DFT results

1. InSn<sub>2</sub>I<sub>5</sub> (indium tin iodide) (No. 140): HSE (remark: or more) largest principal electron effective mass (HSE06) 50 m_e